bare GaAs(110), surface Ga atom (bonded to 3 As, and to N of the adsorbate; 0.4 Å below the adsorbate-free surface's top heavy atom) beside intact adsorbed HNMe2, coverage 0.74 per nm² by r2SCAN on r2SCAN+rVV10 geometries → Bader charge of Ga (ground state) 0.83 e, Bader charge of Ga (with the core hole, counting its charge) 0.79 e
fluorinated β-Ga2O3(010), with 2.9 terminal F and 8.7 bridging F per nm², surface Ga atom (bonded to 5 O and F; 2.9 Å below the adsorbate-free surface's top heavy atom) beside reacted SiMe3Cl (split into C3H9Si (on F) and Cl (on Ga)), coverage 0.73 per nm² by r2SCAN on r2SCAN+rVV10 geometries (remark: the surface is metastable, as it has a lower form; other products may be lower) → Bader charge of Ga (ground state) 2.02 e, Bader charge of Ga (with the core hole, counting its charge) 2.44 e
baddeleyite (ZrO₂), Ga_Zr–Ta_Zr, charge 0, atom: Ga with 6 O at 1.92 to 2.22 Å, part of the defect by DFT-r2SCAN → Bader charge of Ga (ground state) 1.99 e
alpha-Al2O3 (R-3c), Ga on Al's site next to Hf on Al's site, charge -1, atom: Ga with 3 O at 1.93 Å, part of the defect by DFT-r2SCAN → Bader charge of Ga (ground state) 1.02 e
IrSi (Pnma, No. 62), Ga_Si center by DFT-r2SCAN → Bader charge of Ga 0.71 e, magnetic moment of Ga 0 μB, relaxation volume 2.1 Å³, shortest Ga-Ir distance 2.53 Å, shortest Ga-Si distance 2.72 Å